Relaxed structures from a DFT study of Al on Ge's site next to interstitial H in GeO2 (P3121)

They can include metastable forms and reference structures, such as a clean host or a free molecule. Learned potentials proposed many of the starting structures, and made any amorphous part.

A periodic cell (AlGe41HO84, charge +1, net moment 1 μB), relaxed in HSEsol:
127
Lattice="-2.4967 4.3243 -11.2902 12.4833 -4.3243 0 -9.9866 -8.6487 0" pbc="T T T"
Ge -3.657 -6.248 -11.283
Ge -1.115 -1.949 -11.28
Ge -3.659 2.368 -11.286
Ge 1.381 2.374 -11.263
O 3.203 -0.515 -10.921
O -4.307 -4.732 -10.768
O 0.752 -4.744 -10.787
O -6.76 -0.401 -10.796
O -1.72 -0.411 -10.762
O -9.21 -4.749 -10.738
O 8.129 -0.465 -10.747
O -3.784 -7.295 -9.892
O 1.25 -7.338 -9.949
O -6.268 -2.968 -9.915
O -1.233 -3.007 -9.911
O 3.752 -3.001 -9.928
O -3.785 1.284 -9.938
O 1.348 1.312 -9.869
Ge 2.261 -0.1 -9.554
Ge -10.223 -4.302 -9.402
Ge -5.268 -4.274 -9.393
Ge -0.228 -4.325 -9.419
Ge 4.763 -4.316 -9.414
Ge -2.754 -0.008 -9.427
Ge 7.217 0.049 -9.373
O -1.249 -5.616 -8.894
O 3.745 -5.6 -8.872
O -3.751 -1.316 -8.908
O -1.252 3.033 -8.908
O -6.265 -5.569 -8.819
O 1.253 -1.27 -8.829
O 6.051 -1.105 -8.739
H 4.388 -0.245 -8.489
O 3.579 0.309 -8.338
O -1.724 -8.206 -8.053
O 0.776 -3.909 -8.061
O 5.776 -3.849 -8.085
O -1.792 0.435 -8.05
O -9.251 -3.881 -8.029
O -4.243 -3.886 -8.048
Al -5.944 -6.739 -7.623
Ge -1.18 1.964 -7.551
Ge -1.105 -6.675 -7.527
Ge 3.866 -6.678 -7.517
Ge -3.619 -2.361 -7.528
Ge 1.37 -2.395 -7.498
Ge 6.333 -2.327 -7.498
O 7.991 -2.495 -7.058
O 0.535 -6.901 -7.028
O -6.983 -2.608 -7.009
O -1.986 -2.584 -7.004
O 3.023 -2.574 -7.016
O 0.46 1.696 -7.019
O -4.459 -7.024 -6.882
O -7.062 -6.149 -6.334
O 0.499 -10.361 -6.168
O -4.487 -1.699 -6.177
O -1.939 -6.037 -6.149
O 3.014 -6.041 -6.146
O 5.489 -1.769 -6.094
O 0.513 -1.749 -6.143
Ge 6.37 -6.284 -5.652
Ge -8.732 -6.312 -5.639
Ge -3.562 -6.302 -5.608
Ge 1.373 -6.267 -5.647
Ge -1.13 -1.963 -5.63
Ge 3.851 -1.999 -5.6
Ge 8.847 -1.933 -5.649
O -4.228 -4.764 -5.157
O -1.742 -9.061 -5.098
O 3.242 -9.084 -5.123
O 5.72 -4.765 -5.134
O 0.771 -4.738 -5.109
O -1.711 -0.418 -5.11
O 3.226 -0.448 -5.137
O -8.687 -7.35 -4.276
O 1.224 -7.356 -4.302
O -6.228 -3.042 -4.302
O -1.257 -3.034 -4.273
O 8.708 -3.046 -4.328
O -3.678 -7.302 -4.194
O 3.706 -3.059 -4.245
Ge 2.222 -8.653 -3.765
Ge 4.75 -4.356 -3.756
Ge -5.2 -4.336 -3.789
Ge 9.741 -4.322 -3.779
Ge -2.704 -8.644 -3.714
Ge -0.229 -4.325 -3.749
Ge 2.283 -0.03 -3.739
O 1.224 -9.975 -3.271
O -6.219 -5.655 -3.302
O 8.735 -5.639 -3.279
O 3.738 -5.655 -3.234
O -1.235 -5.635 -3.239
O 1.254 -1.306 -3.212
O 6.243 -1.289 -3.223
O -6.713 -8.232 -2.397
O -1.701 -8.241 -2.357
O 3.197 -8.248 -2.396
O -4.223 -3.92 -2.42
O 0.741 -3.892 -2.375
O 5.749 -3.911 -2.411
O 10.687 -3.886 -2.39
Ge 1.328 -11.009 -1.875
Ge -6.109 -6.684 -1.904
Ge -1.116 -6.687 -1.866
Ge 3.847 -6.732 -1.882
Ge -3.602 -2.384 -1.923
Ge 6.36 -2.382 -1.884
Ge 1.348 -2.368 -1.836
O 2.965 -11.248 -1.369
O 5.487 -7.045 -1.413
O -4.485 -6.914 -1.362
O 0.522 -6.909 -1.352
O -1.975 -2.595 -1.387
O 2.972 -2.622 -1.287
O 7.988 -2.612 -1.347
O 7.999 -6.095 -0.556
O -7.001 -6.036 -0.565
O 0.477 -10.354 -0.51
O 3.029 -6.069 -0.498
O -1.987 -6.033 -0.515
O 5.505 -1.755 -0.508
O 0.473 -1.694 -0.496
Ge 6.368 -6.38 -0.088
Ge 3.856 -10.6 -0.028
Ge -3.626 -6.255 -0.009

A periodic cell (AlGe41HO84), relaxed in HSEsol:
127
Lattice="-2.4967 4.3243 -11.2902 12.4833 -4.3243 0 -9.9866 -8.6487 0" pbc="T T T"
Ge -3.616 -6.296 -11.286
Ge -6.076 -1.951 -11.264
O -9.218 -4.764 -10.783
O -4.229 -4.76 -10.768
O 0.739 -4.756 -10.773
O -1.685 -0.466 -10.753
O 3.244 -0.447 -10.774
O 8.292 -0.459 -10.677
O -6.503 -0.379 -10.627
H -4.717 0.607 -10.291
O -3.871 1.073 -10.115
O 3.771 -3.06 -9.975
O -3.76 -7.349 -9.92
O 1.263 -7.342 -9.938
O -6.233 -3.048 -9.933
O -1.238 -3.039 -9.917
O 1.252 1.291 -9.927
Ge -5.224 -4.355 -9.409
Ge -10.216 -4.33 -9.436
Ge -0.228 -4.346 -9.394
Ge 4.805 -4.304 -9.383
Ge -2.696 -0.102 -9.414
Ge 2.264 -0.013 -9.412
Ge 7.264 0.003 -9.41
O -6.252 -5.64 -8.886
O -1.254 -5.632 -8.872
O 3.805 -5.637 -8.931
O -3.746 -1.357 -8.886
O 1.241 -1.309 -8.891
O 6.222 -1.293 -8.886
O -1.257 3.036 -8.894
O -9.23 -3.9 -8.071
O -1.833 0.49 -8.059
O -1.817 -8.209 -7.985
O -4.247 -3.935 -8.034
O 0.772 -3.91 -8.044
O 5.733 -3.853 -7.991
O 3.248 0.409 -8.046
Ge 3.872 -6.696 -7.553
Ge -6.129 -6.708 -7.522
Ge -1.155 -6.693 -7.5
Ge -3.633 -2.414 -7.5
Ge 1.372 -2.372 -7.525
Ge 6.339 -2.307 -7.491
Ge -1.139 1.99 -7.524
O -4.501 -6.926 -6.985
O 0.483 -6.938 -6.999
O -6.982 -2.59 -7.018
O -1.99 -2.599 -7.002
O 3.01 -2.578 -7.006
O 7.986 -2.547 -7.012
O 0.478 1.692 -6.998
O 0.501 -10.348 -6.161
O -7.008 -6.067 -6.172
O 2.993 -6.042 -6.21
O -4.499 -1.733 -6.166
O 0.503 -1.728 -6.17
O -2.008 -6.019 -6.147
O 5.488 -1.678 -6.124
Ge 1.369 -6.281 -5.66
Ge -8.634 -6.308 -5.64
Ge -3.64 -6.268 -5.631
Ge 6.347 -6.273 -5.645
Ge -1.124 -1.964 -5.633
Ge 3.85 -1.938 -5.627
Ge 8.854 -1.93 -5.64
O -1.741 -9.052 -5.104
O 3.227 -9.096 -5.146
O 0.75 -4.752 -5.146
O -4.263 -4.735 -5.125
O 5.745 -4.738 -5.129
O -1.746 -0.43 -5.133
O 3.228 -0.413 -5.108
O -8.752 -7.354 -4.263
O -3.753 -7.329 -4.261
O 1.265 -7.338 -4.287
O -6.28 -3.022 -4.293
O -1.236 -3.033 -4.277
O 3.736 -3.022 -4.281
O 8.736 -3.015 -4.295
Ge 2.263 -8.654 -3.774
Ge -5.251 -4.308 -3.763
Ge -0.201 -4.319 -3.757
Ge 4.763 -4.311 -3.761
Ge 9.744 -4.322 -3.774
Ge -2.737 -8.632 -3.748
Ge 2.259 0.003 -3.729
O -6.259 -5.619 -3.255
O 3.752 -5.621 -3.255
O 8.705 -5.611 -3.279
O 1.237 -9.939 -3.24
O -1.222 -5.618 -3.235
O 1.263 -1.303 -3.207
O 6.236 -1.284 -3.228
O -6.715 -8.202 -2.387
O -1.757 -8.206 -2.381
O 3.267 -8.23 -2.423
O -4.287 -3.878 -2.394
O 0.826 -3.921 -2.426
O 5.759 -3.891 -2.406
O 10.732 -3.895 -2.411
Ge 1.366 -11.018 -1.885
Ge -6.12 -6.662 -1.879
Ge -1.102 -6.688 -1.88
Ge 3.886 -6.701 -1.907
Ge -3.607 -2.353 -1.912
Ge 6.375 -2.364 -1.876
Ge 1.403 -2.387 -1.845
O 3.006 -11.244 -1.376
O 0.529 -6.948 -1.363
O 5.516 -6.931 -1.386
O -2.008 -2.576 -1.395
O 3.068 -2.613 -1.392
O 8.014 -2.592 -1.374
O -4.483 -6.831 -1.338
O -4.457 -10.384 -0.497
O 0.514 -10.382 -0.515
O 3.033 -6.079 -0.527
O -6.986 -6.021 -0.52
O -1.946 -6.05 -0.499
O 8.001 -6.036 -0.544
O 0.56 -1.832 -0.473
Al -1.108 -1.888 -0.107
Ge 3.863 -10.602 -0.012
Ge 1.409 -6.327 -0.008
Ge 6.379 -6.284 -0.027
Ge 3.885 -1.973 -0.007
